Simulation summary

Within r2SCAN meta-GGA, Hf3VFe4 in P4/mmm is found to have a partial DOS of Hf 5d states at E_F per eV and Hf atom of 0.30, a partial DOS of V 3d states at E_F per eV and V atom of 0.46 and a partial DOS of Fe 3d states at E_F per eV and Fe atom of 0.61.